Computed values

Crystal	Method	Result
oxygen adsorbed on Ni(111) strained by +2.7%	r²SCAN (VASP, four layers)	O adsorption energy at 1/4 ML coverage -2.73 eV; oxygen adsorption energy for the coverage step from 1/4 to 1/2 ML -1.87 eV; differential O adsorption energy from 1/2 to 1 ML -0.387 eV
O/Ru(0001)	r²SCAN (VASP, four layers)	O adsorption energy at 1/4 ML coverage -3.03 eV; oxygen adsorption energy for the coverage step from 1/4 to 1/2 ML -2.40 eV; differential O adsorption energy from 1/2 to 1 ML -1.81 eV; work function change at 1/4 ML 0.20 eV
oxygen on Cu(111) at +1% strain	BEEF-vdW (VASP, free layers: 2, k points: 12, layers: 4)	O adsorption energy at 1/4 ML coverage -1.44 eV; oxygen adsorption energy for the coverage step from 1/4 to 1/2 ML -0.197 eV; differential O adsorption energy from 1/2 to 1 ML 1.20 eV; work function change at 1/4 ML 1.1 eV; perpendicular O vibrational frequency at 1/4 ML 434 cm-1
O/Re(0001)	r²SCAN (our DFT code, four layers)	O adsorption energy at 1/4 ML coverage -3.84 eV; oxygen adsorption energy for the coverage step from 1/4 to 1/2 ML -3.72 eV; work function change at 1/4 ML 0.10 eV; perpendicular O vibrational frequency at 1/4 ML 540 cm-1